First-principles data

Crystal, Case, Functional, Remark, Result
corundum (aluminum(III) oxide), "C(Al)–Y(Al), charge 0, spin 1/2, about C1 symmetry, nucleus: O with 4 Al at 1.84 to 1.97 Å, 2.54 Å from the atom with the most spin", PBEsol on HSE06 geometries, -, isotropic hyperfine parameter a for ¹⁷O -5.69 MHz; electron–nuclear dipolar coupling constant T for ¹⁷O (A∥ = A_iso + 2T) -2.84 MHz; oxygen-17 quadrupole coupling constant (QCC) 2.66 MHz; net spin within the atom's Voronoi cell 0.019 electrons
α-cristobalite SiO2(101) with OSiMe3 and OH coverages of 2.4 and 2.4 nm⁻², "F atom (in a molecule with no bond to the surface; bonded to Cl) of intact adsorbed ClF3, adsorbate coverage of 0.61 per nm²", r2SCAN on r2SCAN+rVV10 geometries, "one of several forms of this termination; at best metastable, as a reacted form is lower; less sure, as electrons probably drifted into a level that the hole pulls down; a charge-transfer final state, so the main line may lie higher", "net Bader charge of the core-ionized fluorine atom, core-hole charge included 0.10 e; ΔN_Bader of the adsorbate (core-hole state minus ground state, overestimates charge transfer) 0.57"